Simulation summary

We ran r²SCAN on Pd2VO6 in P42/mnm and found that its bulk elastic modulus is 233 GPa.
When BaGeC in Cmcm is calculated with LDA, the bulk elastic modulus is 58 GPa.
When ZnIn2GeN4 in I-4 is calculated with r²SCAN, the bulk elastic modulus is 160 GPa.
We ran r²SCAN on Ba2Ca3Si2N6 in C2/m and found that its bulk elastic modulus is 87 GPa.
When Pa3Si5Se2 in I4/mmm is calculated with r²SCAN, the bulk elastic modulus is 111 GPa.
We ran r²SCAN on double perovskite NaLa2OsO6 and found that its bulk elastic modulus is 116 GPa.
When Pd2SeBr2 in I-4m2 is calculated with r²SCAN, the bulk elastic modulus is 21 GPa.
When Ni4Zn2AlGe in I4/mmm is calculated with r²SCAN, the bulk elastic modulus is 177 GPa.
When Ni4Pt7 in P-1 is calculated with r²SCAN, the bulk elastic modulus is 228 GPa.
When Na4LiCu5O6F2 in P21/m is calculated with r²SCAN, the bulk elastic modulus is 58 GPa.
When BiW2Se3SBr2Cl in P-1 is calculated with r²SCAN, the bulk elastic modulus is 23 GPa.
When Y8HfN11 in P4mm is calculated with r²SCAN, the bulk elastic modulus is 144 GPa.
We ran r²SCAN on ordered Mg0.5Zn0.5Pt in I4/mmm and found that its bulk elastic modulus is 165 GPa.
We ran r²SCAN on Na2Y2B2TeO10 in P21/c and found that its bulk elastic modulus is 107 GPa.
We ran r2SCAN+rVV10 on NiPdP4 in P-1 and found that its bulk elastic modulus is 124 GPa.
When half-Heusler TaFeSb is calculated with r2SCAN+rVV10, the bulk elastic modulus is 195 GPa.
When BaReAsO7 in P21 is calculated with r²SCAN, the bulk elastic modulus is 30 GPa.
When RbY2ThSb2Te2 in R-3m is calculated with r2SCAN+rVV10, the bulk elastic modulus is 47 GPa.
We ran r²SCAN on Sr2ZnTiO5 in Ima2 and found that its bulk elastic modulus is 116 GPa.
When Gd3Al4Si2O4N7 in P4bm is calculated with r2SCAN+rVV10, the bulk elastic modulus is 115 GPa.
We ran r²SCAN on BeMoN2 in P63mc and found that its bulk elastic modulus is 291 GPa.
When Hf3NiPt2Sn3 in Imm2 is calculated with r²SCAN, the bulk elastic modulus is 147 GPa.
When TlAgThS3 in Cmcm is calculated with r²SCAN, the bulk elastic modulus is 35 GPa.
When Ti2Mo2Ru in I4/mmm is calculated with r²SCAN, the bulk elastic modulus is 216 GPa.
We ran r2SCAN+rVV10 on ordered Mg0.25Zn0.75Te0.25S0.75 in Cm and found that its bulk elastic modulus is 66 GPa.
We ran r2SCAN+rVV10 on Cs2ScCuP2 in P-4m2 and found that its bulk elastic modulus is 28 GPa.
We ran r²SCAN on Fe8Al2Si in C2/m and found that its bulk elastic modulus is 150 GPa.
We ran r²SCAN on Sr2As7I in P213 and found that its bulk elastic modulus is 29 GPa.
We ran r2SCAN+rVV10 on Ca3MgCdSb2Te2 in R3m and found that its bulk elastic modulus is 43 GPa.
When Hf2CO2 in P-3m1 is calculated with r2SCAN+rVV10, the bulk elastic modulus is 250 GPa.
When ordered Mg0.75Zn0.25Sc2Se4 in P2/m is calculated with r2SCAN+rVV10, the bulk elastic modulus is 59 GPa.
We ran r²SCAN on NiCuZn2 in P4/mmm and found that its bulk elastic modulus is 151 GPa.